First-principles data

## monoclinic LaTaO4 (space group C2/m, #12), (110)-oriented surface, 7.7 Å slab
HSEsol results
computed Eg (direct): 5.747 eV